DFT results

Q: What does r²SCAN ΔSCF on r²SCAN+rVV10 geometries give for a C atom (in C3H9Si; bonded to 3 H and Si, and to Mo of the surface; one of 2 alike) of reacted SiMe3Cl (split into C3H9Si (on Mo) and Cl (on Mo)) on pristine Mo(110) (surface coverage 0.89 nm⁻²) (remark: not checked against measurements; other products may be lower)?
A: The core-level C 1s binding-energy shift (relative to C bonded to 3 H and Si in gaseous SiMe3Cl, after adding the adsorbate-free surface's work function) is -1.55 eV, the initial-state part of the C 1s shift (relative to C bonded to 3 H and Si in gaseous SiMe3Cl, after adding the adsorbate-free surface's work function) is 1.31 eV and the final-state (screening) part of the C 1s shift (relative to C bonded to 3 H and Si in gaseous SiMe3Cl, after adding the adsorbate-free surface's work function) is -2.86 eV.

Task: estimate the r²SCAN+rVV10 result for MeNH2 adsorbed on hydroxylated monoclinic HfO2(-111), with 2.3 terminal OH and 2.3 bridging OH per nm² (associative (non-dissociative) adsorption at 0.76 nm⁻²).
Answer: shortest bond from adsorbate N to surface Hf 2.35 Å, shortest hydrogen bond (N-H···O, from the adsorbate's H to the acceptor) 1.90 Å, largest change in N-H bond length on adsorption 0.017 Å, largest change in C-N bond length on adsorption 0.010 Å and largest change in C-H bond length on adsorption -0.010 Å